Calculated properties

rhombohedral PtIn₂GeO₆ [R3, #146], uniaxial [0001] strain of +3.6%; DFT-HSE06; strain energy: 6.216 meV per atom; uniaxial stress σ (positive in tension): 4.963 GPa
triclinic CdMgZn₃O₅ [P1, #1], uniaxial [010] strain of +1.2%; PET-OMAD-S (machine-learned potential); strain energy: 0.502 meV per atom; uniaxial stress σ (positive in tension): 1.126 GPa
tetragonal Ca₃W₂N₆ [I4/mmm, #139], biaxial ε∥ = -1%, (001) plane; PET-OMat-S (machine-learned potential); strain energy: 3.007 meV per atom; average of the two in-plane principal stresses (tension taken as positive): -3.385 GPa
monoclinic Pt₂AuCu₂Pd₃ [C2/m, #12], uniaxial [010] strain of +1.2%; EAM (force field); strain energy: 0.580 meV per atom; uniaxial stress σ (positive in tension): 1.109 GPa